Calculations on gaseous Si(nPr)Cl3 (name: trichloro(propyl)silane) with G0W0@ωB97X-D3(BJ)//ωB97X-D3(BJ) (remark: not checked against measurements) yield a vertical ionization energy from occupied level 14 (counted from the HOMO, degenerate levels as one) of 20.1 eV, a vertical ionization energy from occupied level 15 (counted from the HOMO, degenerate levels as one) of 22.7 eV, a vertical ionization energy from occupied level 16 (counted from the HOMO, degenerate levels as one) of 25.3 eV, a vertical ionization energy from occupied level 17 (counted from the HOMO, degenerate levels as one) of 25.3 eV and a vertical ionization energy from occupied level 18 (counted from the HOMO, degenerate levels as one) of 26.4 eV.

Calculations on the reaction HfCl2* + F* + HCl(g) → HfCl3* + HF(g) at a top Hf atom (originally bonded to 6 F; already out on the surface, 6.3 Å from its lattice site) on fluorinated monoclinic HfO₂(-111) surface at a F coverage of 18.3 nm⁻² (with surface reconstruction, 1.31 nm² surface cell) with HSE06-D3(BJ)//r2SCAN+rVV10 (remark: not checked against measurements; the surface has many rebuilt forms, and lower ones may exist; the surface is metastable, as it has a lower form) yield a ligand-uptake reaction energy of 0.14 eV.

With ωB97M-V/SMD//B3LYP-D4, we obtain for NH₃-assisted hydrolysis of the Si–N bond in the SiCN cluster model Si(CH₃)(NH₂)₂-NHSiH₃ in aqueous solution (3 additional explicit H₂O, etchant at 1 mol L⁻¹, associative reaction path) (remark: this method missed its lab check) a relative electronic energy of the pre-reactive complex (separated reactants set to zero) of -47.1 kJ mol⁻¹, a ΔE_elec of TS1 (Si–O formation, H transfer) vs. separated reactants of 8.5 kJ mol⁻¹, an electronic energy ΔE of the first intermediate (an adduct) with the separated reactants as zero of -1.4 kJ mol⁻¹, an electronic energy of TS2 (H transfer) relative to the separated reactants of 4.7 kJ mol⁻¹, an electronic energy of the adduct intermediate IM2 with respect to the separated reactants of -65.8 kJ mol⁻¹ and a ΔE(TS3, H transfer) relative to isolated reactants of -20.2 kJ mol⁻¹.

Calculations on CH3Cl adsorbed on Al-terminated NiAl(100) with optB88-vdW//rev-vdW-DF2 (remark: the same calculation in rev-vdW-DF2 missed its lab check) yield an adsorption energy E_ads (negative = bound) of -0.52 eV and a formation energy (gas-phase references: CH₄, HCl, H₂) of 0.31 eV.

Calculations on polar orthorhombic (Pca21) ZrO₂ with Mg on 3.12% of the cation sites and W on 3.12% of the cation sites (stress-free boundary conditions, one quasirandom Zr₃₀MgWO₆₄ simulation cell, whole-cell polarization switching that swaps polar and spacer layers) with PBEsol (remark: not checked against measurements; another path to the same state is lower) yield an energy barrier for polarization reversal of 85.8 meV per formula unit.

With r2SCAN with half a core hole, we obtain for an O atom (of a hydroxyl; neighbours Zn at 2.06 Å (which has 4 O), In at 2.16 Å (5 O), In at 2.30 Å (6 O); H at 1.019 Å; 1.02 Å from the defect) at interstitial H (charge +1; as a hydroxyl; nearest metals Zn at 2.3 Å, Zn at 2.4 Å, In at 2.6 Å, In at 2.8 Å and In at 2.9 Å) in amorphous In-Zn mixed oxide with a molar In-to-Zn ratio of 1:3 (remark: such values missed their lab check; a learned potential made the glass) an E_onset(with defect) − E_onset(without defect) for the same atom's O K-edge absorption of 1.79 eV and a shift in the center of gravity of the O K-edge absorption relative to the same atom without the defect of 1.66 eV.

Calculations on an S vacancy with added H near the interface of amorphous SiO2 on monolayer MoS2 (1.5 Å into the monolayer MoS2 from interface 1) with TASK (remark: one site in one model; the same calculation in HSE06 missed its lab check) yield an E(+1/0) − Ev, 1L-MoS₂ of 0.53 eV and an E(0/-1) − Ev, 1L-MoS₂ of 1.35 eV.

With r2SCAN+rVV10, we obtain for pristine Cu₂O(111) after adsorption of 2.4 HBr/nm² (1.24 nm² supercell) (remark: a rebuilt layer, which a real surface needn't reach; from a provisional projection) a mean ICOHP of the intact back bonds to Cu, O before the modification (surface Cu bonded to 1 Br of the added atoms) of -1.27 eV and a mean ICOHP of the intact back bonds to Cu, O after the modification (surface Cu bonded to 1 Br of the added atoms) of -1.06 eV.

Calculations on the gas-phase ligand exchange SiHCl2CH2CH3 + Zn(C2H5)2 → SiHCl(CH2CH3)2 + Zn(C2H5)Cl with ωB97M-V//ωB97X-D3(BJ) (remark: not checked against measurements) yield an enthalpy change from reactants to products at 298 K of -74.7 kJ mol⁻¹, a free enthalpy of reaction ΔrG at 100 °C and 1 bar of -73.2 kJ mol⁻¹, a free enthalpy of reaction ΔrG at 200 °C and 1 bar of -72.8 kJ mol⁻¹, a free enthalpy of reaction ΔrG at 300 °C and 1 bar of -72.4 kJ mol⁻¹ and a free enthalpy of reaction ΔrG at 400 °C and 1 bar of -72.0 kJ mol⁻¹.

With r2SCAN+rVV10, we obtain for the band of the bend of OH bonded to Si (mixed with the Si-O stretch of OH bonded to Si; the lower in wavenumber of 2 such; 2 modes per cell) at the reacting site after the step Hf-O-H* + AlMe3 → Hf-O-AlMe2* + CH4 (earlier: HfCl4 binds at O-H and loses Cl as HCl, then H2O replaces the grafted group's Cl with OH, releasing HCl (three times)) on alpha-cristobalite SiO₂ (101) surface carrying 4.9 × 10¹⁴ single silanols/cm² (1.6 nm² surface cell) (remark: not checked against measurements; the product may have lower forms) an integrated IR absorption intensity per cell, polarised along the surface normal of 75 km/mol.

Calculations on Ca on Al's site next to interstitial H in α-Al2O3 [R-3c] (charge +1, spin 1/2, about C1 symmetry, nucleus: Al with 6 O at 1.79 to 2.24 Å, 2.24 Å from the atom with the most spin) with DD-PBE0 on HSE06 geometries (remark: the isotropic part lacks core polarization) yield a ²⁷Al isotropic hyperfine coupling constant of -23.4 MHz and a ²⁷Al anisotropic hyperfine constant b (A∥ = a + 2b) of 0.44 MHz.

With r2SCAN ΔSCF, we obtain for a Zn atom (with a share of the trapped electrons; neighbours O at 1.87 and 2.00 Å; nearest metal Zn at 2.35 Å; 1.99 Å from the defect) at an O vacancy holding one H (charge -1; as H on metal; the missing O was bonded to 1 In and 3 Zn; nearest metals Zn at 1.9 Å, Zn at 2.0 Å, Zn at 2.1 Å, In at 2.6 Å and Zn at 3.1 Å) in amorphous In-Zn mixed oxide with a molar In-to-Zn ratio of 1:5 (remark: not checked against measurements; a learned potential made the glass; metals trap two of the electrons, and in HSE06 such forms are almost never as stable as charge +1; without the cell's charged background, about 0.2 eV higher per unit of positive charge) a zinc 2p core-level binding energy minus its mean value in the film without defects of 0.51 eV.

Calculations on bilayer GaSe-type Ga₂SeTe, AbbA BaaB stacking, top layer flipped relative to the bottom one so that Se faces Se, top layer Se-Ga-Ga-Te from the bottom (stacking notation starts at the bottom, capitals mark anions) with rev-vdW-DF2 with spin-orbit coupling (remark: not checked against measurements) yield a valence band maximum at the Γ point with respect to the top-surface vacuum level of -4.982 eV, a contribution of layer 1 from the bottom to the valence band maximum of 50 %, a contribution of layer 2 from the bottom to the valence band maximum of 50 %, a CBM at Γ vs. vacuum (top surface) of -4.177 eV, a proportion of the conduction-band-edge state localised in layer 1 from the bottom of 50 % and a proportion of the conduction-band-edge state localised in layer 2 from the bottom of 50 %.

Calculations on the protolytic elimination of HF from Hf(CH₃O)₃F + CH₃OH to form Hf(CH₃O)₄ in the gas phase with ωB97M-V//ωB97X-D3(BJ) yield an Eckart tunneling coefficient of the highest-lying transition state at 100 °C of 1, an Eckart tunneling coefficient of the highest-lying transition state at 200 °C of 1, an Eckart tunneling coefficient of the highest-lying transition state at 300 °C of 1 and an Eckart tunneling coefficient of the highest-lying transition state at 400 °C of 1.

With r²SCAN, we obtain for an O atom (bonded to 2 In and 2 Zn; 3.95 Å from the defect) at interstitial H (charge -1; as H on metal; nearest metals Zn at 1.7 Å, In at 1.9 Å, Zn at 2.9 Å, Zn at 3.3 Å and Zn at 3.4 Å) in amorphous In-Zn mixed oxide with a molar In-to-Zn ratio of 1:1 (remark: such values missed their lab check; a learned potential made the glass; usually not the lowest form at this charge; includes a lasting rearrangement of the glass) a ¹⁷O quadrupole coupling constant (C_Q) of 1.25 MHz and an electric field gradient asymmetry parameter of 0.76.

Calculations on the band of the Ge-H stretch of GeH bonded to three Ge (one mode per cell) beside the reacting site before the step SiH4(g) → SiH3* + H* (at two bonded surface atoms (bare Ge and bare Ge)) on Ge(110) slab with H atoms on the remaining surface sites (1.4 nm² surface cell) with r2SCAN+rVV10 yield a harmonic normal-mode frequency of 2020 cm-1, a 0→1 transition wavenumber (Morse oscillator estimate) of 1939 cm-1 and an ω_harm (D in place of H) of 1438 cm-1.

Calculations on carbon interstitial near the heterointerface of an amorphous HfO₂ film on amorphous InGaZn₄O₇ (1.1 Å into the amorphous InGaZn4O7 from interface 2, bonded to 3 O at charge +4, bonded to 1 In + 2 O at charge 0) with r²SCAN (remark: one site in one model; a metastable level in HSE06; the glass itself may hold the carrier; its depth differs with its charge; the same calculation in HSE06 missed its lab check) yield an E(+3/+2) − EV, with EV of amorphous InGaZn₄O₇ of 1.21 eV.

With harmonic transition-state theory on optB88-vdW//rev-vdW-DF2, we obtain for the reaction Ni(CH2CHCH2)(Cp)* → Ni(cyclo[CCHCHCHCH])(CH2CHCH2)* + H* on Ni/Si-terminated NiSi(111) precovered with 7.8 Ni per nm² (supercell area of 1.16 nm²) (remark: the same calculation in rev-vdW-DF2 missed its lab check on clean surfaces' barriers; may be too fast, as any rise to the separated fragments isn't counted) a log10 of the reactive sticking probability at 300 °C of 0.0.

Calculations on the F-43m CdTe host with lithium incorporated at 6.25% of the cadmium lattice positions (9.0×10²⁰ cm⁻³) (periodic doping, neutral charge state, lattice vectors held at pristine r2SCAN+rVV10 values, SOC off) with TASK on r2SCAN geometries (remark: not checked against measurements) yield a rigid-band EV − EF of the undoped host at the same hole density of 0.199 eV and a Fermi-level DOS of the undoped crystal in the rigid-band approximation (RBA) at the same hole density p of 7.1e+21 per eV per cm³.

Calculations on tetragonal (P42/nmc) Hf0.5Zr0.5O2 with Ca on 3.12% of the cation sites and W on 3.12% of the cation sites (stress-free, one quasi-random Hf15Zr15CaWO64 cell) with r2SCAN+rVV10 yield an effective CN of Ca of 7.7, a mean bond length of calcium atoms of 2.342 Å, an effective CN of Hf of 6.6, a mean bond length of hafnium atoms of 2.137 Å, an effective CN of Zr of 6.6 and a mean bond length of zirconium atoms of 2.149 Å.

With HSE06 + one-dimensional multiphonon theory, we obtain for a complex of a native Si interstitial and substitutional Ge in diamond cubic elemental silicon [Fd-3m, #227] (total magnetization (μB): 1 for q = +1, 0 for q = 0, metastable minimum for q = +1) (remark: it has rearranged away from the named sites; one charge is never the lowest (negative U); from an extrapolated curve; such values missed their lab check badly, and real capture can be far faster) a hole capture cross-section σp at 300 K via direct multiphonon emission, defect charge q = 0 before capture of 4.1e-14 cm², a hole capture cross-section σp at 150 K via direct multiphonon emission, defect charge q = 0 before capture of 6.5e-14 cm², a hole capture cross-section σp at 450 K via direct multiphonon emission, defect charge q = 0 before capture of 3e-14 cm², a direct multiphonon rate coefficient for hole capture at T = 300 K into the defect with initial charge q = 0 of 6.4e-07 cm³/s and a local Arrhenius activation energy of the cross-section for capturing a hole at charge 0, near 300 K of -0.02 eV.

Calculations on gaseous Ir(NH2NH)Cl2 with PBE0-D3(BJ)//ωB97X-D3(BJ) (remark: strong spin-orbit coupling is left out) yield a ΔEST (triplet minus singlet) of 16.9 kJ mol⁻¹.

Calculations on an O atom (bonded to 2 Ga; to 3 Ga without the defect; 1.53 Å from the defect) at interstitial H (charge +1; as a hydroxyl; nearest metals Ga at 2.3 Å, Ga at 2.5 Å, Ga at 2.5 Å, Ga at 2.9 Å and Zn at 3.0 Å) in amorphous In-Ga-Zn oxide (In:Ga:Zn = 2:3:1) with HSE06 on r2SCAN geometries (remark: such values missed their lab check; a learned potential made the glass; includes a lasting rearrangement of the glass) yield a ¹⁷O quadrupole coupling constant (C_Q) of -4.60 MHz.

Calculations on gaseous Ru(NH2)(hfac)(CO)2 (name: amidodicarbonyl(hexafluoroacetylacetonato)ruthenium) with binary-encounter-Bethe (BEB) theory on G0W0 levels//ωB97X-D3(BJ) (remark: not checked against measurements) yield a total electron-impact ionization cross section at 70 eV of 31.0 Å², a total electron-impact ionization cross section at 100 eV of 32.1 Å², a total electron-impact ionization cross section at 200 eV of 28.1 Å², a total electron-impact ionization cross section at 500 eV of 17.9 Å² and a total electron-impact ionization cross section at 1000 eV of 11.2 Å².

Calculations on an antiparallel bilayer of CdI₂-type ZnBr₂ on ZrS₂ with AbC BaC stacking (stacking written from the bottom layer up, anion sites capitalized, lattice mismatch fully accommodated by strain) with r2SCAN+rVV10 (remark: not checked against measurements) yield a valence band maximum at the Γ point with respect to the top-surface vacuum level of -6.776 eV, a contribution of layer 1 from the bottom to the valence band maximum of 100 %, a contribution of layer 2 from the bottom to the valence band maximum of 0.00 %, a CBM energy at the M point referenced to the top-surface vacuum level of -5.198 eV, a proportion of the conduction-band-edge state localised in layer 1 from the bottom of 99 % and a proportion of the conduction-band-edge state localised in layer 2 from the bottom of 1 %.

Calculations on the gas-phase protolytic release of cyclopentadiene from CpRh(butadiene) by CH₃OH, leaving Rh(CH₂CHCHCH₂)(CH₃O) with r2SCAN-D4//ωB97X-D3(BJ) (remark: the same calculation in ωB97M-V missed its lab check on transition metals' reaction enthalpies) yield an enthalpy change from reactants to products at 298 K of 161.3 kJ mol⁻¹.

Calculations on an O atom (bonded to 3 In and 1 Ga; 2.97 Å from the defect) at an O vacancy (charge +2; the missing O was bonded to 2 In and 1 Ga; nearest metals In at 2.3 Å, Ga at 2.3 Å, In at 2.4 Å, Ga at 3.2 Å and In at 3.4 Å) in amorphous In-Ga oxide (In:Ga = 3:1) with r²SCAN (remark: not checked against measurements; a learned potential made the glass; includes a lasting rearrangement of the glass; without the cell's charged background, about 0.2 eV higher per unit of positive charge; with the core hole its sign may differ) yield an initial-state contribution to the O 1s binding energy shift from the average over O atoms in the defect-free film of 0.48 eV and an initial-state O 1s core-level binding energy shift relative to the same atom in the defect-free structure of 0.44 eV.

With r2SCAN+rVV10, we obtain for the band of the bend of OH bonded to Hf and In (the lower in wavenumber of 2 such; one mode per cell) at the reacting site after the step O-HfCl3* + H2O → O-HfCl2(OH)* + HCl (earlier: HfCl4 binds at O-H and loses Cl as HCl) on amorphous InGaZnO₄ slab bearing 6.9 OH per square nanometer of surface (1.2 nm² surface cell) (remark: not checked against measurements; one small patch, and a learned potential made the glass; other bonds also changed, which the equation doesn't show; the product may have lower forms; less sure, as it couples to atoms that were held) an integrated IR absorption intensity per cell, polarised along the surface normal of 1.8 km/mol.

Calculations on Cl migration by the interstitial mechanism in HfB2 [P6/mmm] with r²SCAN (remark: not checked against measurements) yield a migration barrier for 3D diffusion without ZPE correction of 1.10 eV and a migration energy for three-dimensional diffusion including zero-point energy of 1.07 eV.

Calculations on O at the Σ3 (112)[1-10] symmetric tilt grain boundary in fcc Ir (interstitial, 5.52 solute atoms per nm²) with PBEsol + SOC + Landauer transport (remark: the same calculation in r2SCAN missed its lab check on pure metals' clean boundaries; may not be converged) yield an additional specific resistance due to the solute of 0.079 fΩ m², an AR of 0.681 fΩ m², an average reflection probability R of 56.4 % and a Landauer–Büttiker conductance per unit area of 0.8286 ×10¹⁵ S/m².

Calculations on interstitially incorporated W in amorphous Zr₂Al₂O₇ (total charge 0, sample mean over the set of cells) with PBEsol on r2SCAN geometries (remark: not checked against measurements; a learned potential made the glass; an electronic state is unsure; a lower path may be missing) yield an energy barrier to migrate 10 Å from the most stable site of 3.53 eV.

With HSE06, we obtain for a complex of substitutional Hf on the Si site and substitutional Ge on the Si site in β-trisilicon tetranitride (total magnetization (μB): 1 for q = -1, 0 for q = -2, metastable minimum for q = -1) (remark: it has rearranged away from the named sites; one charge is never the lowest (negative U); one vibration describes it poorly; such barriers missed their lab check, and real ones can be far lower) a ΔEb for electron capture, q = -1 (classical, from potential energy curves along the configuration coordinate) of 1.83 eV, a Marcus barrier height for electron trapping at the defect with charge -1 of 0.37 eV, a classical h⁺ capture barrier (CCD curve crossing, q_initial = -2) of 2.04 eV and a Marcus hole-capture barrier, q = -2 of 0.41 eV.